First-principles data

Task: estimate the r²SCAN result for the La_Si defect in glassy Si36.36O45.45N18.18 (mean over sites) (remark: the same calculation in HSE06 failed its lab check in oxides; a learned potential made the glass).
Answer: acceptor level (0/-) above E_v 0.88 eV

Q: What does HSE give for electrons trapped by the film itself in glassy Al25Si12.5O62.5 (mean over sites) (remark: this method failed its lab check; a learned potential made the glass; HSE06 spreads holes too much in silica)?
A: The double acceptor level (-/2-) above E_v is 4.89 eV, the double acceptor level (-/2-) below E_c is 0.85 eV, the transition level (0/2-) above E_v is 5.30 eV and the transition level (0/2-) below E_c is 0.44 eV.